Calculated properties

Compound, System, Functional, Result
the second transition state in the aqueous cleavage of the Si-N bond of Si(NH2)2F-NHSiH3 (a cluster model of silicon nitride) by water (helped by NH4⁺), "3 further explicit waters, etchant at 1 mol/L, associative path; at this point: H transfer", B3LYP-D4/C-PCM, Si–N_LG distance (LG: leaving group) 1.723 angstrom; imag. freq. (abs. value) 1072 cm^-1
the transition state of the gas-phase reaction Si(CH3)2(N(CH3)2)2 + SiH(OSiH3)3 → SiH(CH3)2(N(CH3)2) + Si(OSiH3)3(N(CH3)2), singlet path; second reactant: a molecular model of a hydride; surface modeled: silica, ωB97X-D3(BJ), length of the breaking Si–N bond 2.17 angstrom; Si-N Mayer bond order (breaking bond) 0.44; length of the breaking Si–H bond 1.85 angstrom; Si-H Mayer bond order (breaking bond) 0.24; d(Si–H) of the forming bond 1.57 angstrom; Mayer bond order (MBO) of the Si–H bond being formed 0.64
first transition state along the HF-mediated Si–N hydrolysis pathway of an aqueous Si(NH₂)₂(OH)-NHSiH₃ cluster representing Si3N4, "3 further explicit waters, etchant at 1 mol/L, associative path; at this point: Si-O forms", B3LYP-D4/C-PCM, Si–N_LG distance (LG: leaving group) 1.709 angstrom; imag. freq. (abs. value) 104 cm^-1; incipient Si–O bond length 2.467 angstrom; angle between the forming bond and the leaving-group bond 85 deg
the third transition state in the aqueous cleavage of the Si-N bond of Si(NHSiH3)(OH)2-NHSiH3 (a cluster model of silicon nitride) by water, "3 further explicit waters, in pure water, associative path; at this point: Si-N breaks", B3LYP-D4/C-PCM, Si–N_LG distance (LG: leaving group) 2.393 angstrom; imag. freq. (abs. value) 123 cm^-1
first transition state in the aqueous cleavage of the Si-N bond of SiH(NH2)2-NHSiH3 (a cluster model of hydrogen-rich nitride or polysilazane) by water (helped by H3PO4), "3 further explicit waters, etchant at 1 mol/L, associative path; at this point: Si-O forms", B3LYP-D4/C-PCM, Si–N_LG distance (LG: leaving group) 1.709 angstrom; imag. freq. (abs. value) 102 cm^-1; incipient Si–O bond length 2.409 angstrom; angle between the forming bond and the leaving-group bond 82 deg
reactant complex of the gas-phase reaction Si(CH3)2(N(CH3)2)2 + Si(OH)(CH3)(OSiH3)2 → Si(CH3)(OSiH3)2(OSi(CH3)2(N(CH3)2)) + HN(CH3)2, singlet; second reactant: a molecular model of a silanol beside a methyl; surface modeled: a low-k organosilicate, ωB97X-D3(BJ), Si–N distance (bond broken in the reaction) 1.77 angstrom; MBO(Si–N) for the bond broken during the reaction 0.92; H–O distance (bond broken in the reaction) 1.00 angstrom; MBO(H–O) for the bond broken during the reaction 0.83; r(Si–O) for the bond made in the reaction 3.56 angstrom; Mayer bond order of the Si–O bond formed in the reaction 0.04
second transition state in the aqueous cleavage of the Si-N bond of Si(NH2)3-NHSiF3 (a cluster model of silicon nitride) by HF with H3O⁺, "3 further explicit waters, etchant at 1 mol/L, its parts already together, associative path; at this point: 2 H transfers", B3LYP-D4/C-PCM, Si–N_LG distance (LG: leaving group) 1.739 angstrom; imag. freq. (abs. value) 406 cm^-1
third transition state for Si–N bond breaking in silicon nitride wet etching by aqueous HCl (cluster model Si(NH₂)₂(OH)-NHSiH₃), "3 further explicit waters, etchant at 1 mol/L, its parts already together, associative path; at this point: Si-Cl forms", B3LYP-D4/C-PCM, Si–N_LG distance (LG: leaving group) 2.033 angstrom; imag. freq. (abs. value) 72 cm^-1; incipient Si–Cl bond length 2.770 angstrom; angle between the forming bond and the leaving-group bond 81 deg
the fourth transition state in the aqueous cleavage of the Si-N bond of Si(NH2)2-NH in the ring Si(NH2)2NH(SiH2NH)2 (a cluster model of silicon nitride) by HF, "3 further explicit waters, etchant at 1 mol/L, associative path; at this point: Si-N breaks", B3LYP-D4/C-PCM, Si–N_LG distance (LG: leaving group) 2.457 angstrom; imag. freq. (abs. value) 157 cm^-1
"second reaction intermediate of Si–N bond cleavage by H2O, assisted by HF, in the Si(NH₂)₃-NH₂ cluster model of silicon nitride in water", "3 further explicit waters, etchant at 1 mol/L, associative path; at this point: adduct", B3LYP-D4/C-PCM, Si–N_LG distance (LG: leaving group) 2.007 angstrom; interatomic distance between Si and O in the new bond 1.845 angstrom; ∠(new ligand–central atom–leaving group) 179 deg
the second transition state in the aqueous cleavage of the Si-N bond of Si(NH2)2F-NH2 (a cluster model of silicon nitride) by F⁻, "3 further explicit waters, etchant at 1 mol/L, associative path; at this point: 2 H transfers", B3LYP-D4/C-PCM, Si–N_LG distance (LG: leaving group) 1.726 angstrom; imag. freq. (abs. value) 782 cm^-1
first intermediate of Si-N bond cleavage by NH₃ in the silicon nitride cluster model Si(NH₂)₂F-NHSiH₃ in water, "3 further explicit waters, etchant at 1 mol/L, associative path; at this point: adduct", B3LYP-D4/C-PCM, Si–N_LG distance (LG: leaving group) 1.749 angstrom; interatomic distance between Si and O in the new bond 1.794 angstrom; ∠(new ligand–central atom–leaving group) 89 deg
fifth transition state in the aqueous cleavage of the Si-N bond of SiF3-NHSiH3 (a cluster model of silicon nitride) by NH2O⁻, "3 further explicit waters, etchant at 1 mol/L, associative path; at this point: H transfer", B3LYP-D4/C-PCM, Si–N_LG distance (LG: leaving group) 1.884 angstrom; imag. freq. (abs. value) 1086 cm^-1
the second intermediate in the aqueous cleavage of the Si-N bond of Si(OH)3-NHSiF3 (a cluster model of silicon nitride) by HF2⁻, "3 further explicit waters, etchant at 1 mol/L, associative path; at this point: adduct", B3LYP-D4/C-PCM, Si–N_LG distance (LG: leaving group) 1.755 angstrom; interatomic distance between Si and F in the new bond 1.791 angstrom; ∠(new ligand–central atom–leaving group) 85 deg
transition state of the second step of aqueous silicon–nitrogen bond cleavage by HF in the silicon nitride model compound SiF₃–NHSi(OH)₃, "3 further explicit waters, etchant at 1 mol/L, associative path; at this point: H transfer", B3LYP-D4/C-PCM, Si–N_LG distance (LG: leaving group) 1.795 angstrom; imag. freq. (abs. value) 974 cm^-1
gas-phase reaction Si(CH3)3(NHSi(CH3)3) + Si(NH2)4 → Si(CH3)3(NHSi(NH2)3) + Si(CH3)3(NH2), second reactant: a molecular model of an amino group; surface modeled: silicon nitride, ωB97X-D3(BJ), d(Si–N) of the new bond in the first product 1.74 angstrom; Mayer bond order of the new Si-N bond in the first product 1.07; Hirshfeld atomic charge of the silicon at the reaction centre in the first product 0.42 e; new H–N bond length in the second product 1.01 angstrom; Mayer's bond order for the new hydrogen-nitrogen bond in the second-listed product 0.95